Simulation summary

[ωB97X-D3(BJ)] intermediate of the gas-phase ligand exchange Rh(CH2CHCH2)3 + Al(N(CH3)2)3 → Rh(CH2CHCH2)2(N(CH3)2) + Al(CH2CHCH2)(N(CH3)2)2, singlet, with both the reactant and the product bonds: scissile Rh–C bond distance = 2.35 angstrom, Rh-C MBO (bond broken on reaction) = 0.64, scissile Al–N bond distance = 1.96 angstrom, Al-N MBO (bond broken on reaction) = 0.60, d(Rh–N) for the bond formed by the reaction = 2.21 angstrom, MBO of the Rh–N bond that forms in the reaction = 0.37
[ωB97X-D3(BJ)] the transition state of the gas-phase protolysis Rh(C2H4)2Cp + HBr → Rh(C2H4)2Br + CpH, singlet path: length of the breaking Rh–C bond = 2.21 angstrom, Mayer bond order of the breaking Rh–C bond = 1.85, length of the breaking H–Br bond = 2.03 angstrom, Mayer bond order of the breaking H–Br bond = 0.34, Rh-Br distance (forming bond) = 3.61 angstrom, Mayer bond index for the forming Rh-Br bond = 0.14
[ωB97X-D3(BJ)] the gas-phase protolysis Rh(CH2CHCH2)(CO)2 + PH3 → Rh(PH2)(CO)2 + CH3CHCH2: r(Rh–C) of the reacting bond in the first reactant = 2.17 angstrom, Rh–C Mayer bond order in the first reactant (reacting bond) = 1.51, Rh partial charge in the first reactant (Hirshfeld scheme) = 0.16 e, length of the hydrogen–phosphorus bond that reacts in the second reactant = 1.42 angstrom, second-reactant Mayer bond order for the H–P bond that undergoes reaction = 0.98
[ωB97X-D3(BJ)] the reactant complex of the gas-phase ligand exchange Rh(EtCp)(cod) + Al(CH3)3 → Rh(CH3)(cod) + Al(EtCp)(CH3)2, singlet; cod: 1,5-cyclooctadiene: scissile Rh–C bond distance = 2.20 angstrom, Rh-C MBO (bond broken on reaction) = 1.69, scissile Al–C bond distance = 1.96 angstrom, Al-C MBO (bond broken on reaction) = 1.06, d(Rh–C) for the bond formed by the reaction = 5.14 angstrom, MBO of the Rh–C bond that forms in the reaction = 0.00